{"compound": "tetragonal Al4CuIr", "space_group": "I422, no. 97", "method": "r2SCAN", "remark": "doubtful: it includes the strain energy of another functional's geometry", "E_form [eV atom⁻¹]": -0.43}
{"compound": "fluorite CdF2", "system": "ε_[110] = -3%, uniaxial", "method": "r2SCAN", "effective mass of electrons [mₑ]": 0.40, "experiment": "unstrained CdF2 (Fm-3m): electron mass = 0.4 m_e"}
{"compound": "cubic CNdRh3", "space_group": "Pm-3m, no. 221", "system": "biaxially strained by -1.5% in the (001) plane", "method": "r2SCAN", "remark": "doubtful", "N(E) within ~0.2 eV of EF [states/eV per atom]": 0.159}
{"compound": "rhombohedral Al3P8V3", "space_group": "R3, no. 146", "method": "PBE", "remark": "doubtful: it includes the strain energy of another functional's geometry", "E_form [eV atom⁻¹]": -0.14}